Computed values

crystal & space group & functional & calculated electronic band gap [eV] \\
\hline
BaVF₆ & R-3m & r2SCAN-L & 0.47 \\